Calculations on PdRbCsBr5F (space group Imm2) with rev-vdW-DF2 yield a volume of 31.3 Å^3/atom.

Calculations on Ta2CN (space group C2/m) with PET-OMAD-S (machine-learned potential) yield a volume of 10.7 Å^3/atom.

Calculations on Si3C (space group R3m) with GGA-PBE yield a volume of 14.8 Å^3/atom.

With GGA-PBE, we obtain for NbTiO4 (space group I-4m2) a volume of 12.6 Å^3/atom.